Q: What does LDA give for the (110) surface of TiPd2Zn3 (space group P4mm) (9.0 Å film)?
A: The largest local spin magnetic moment μ_spin is 0.003 μ_B.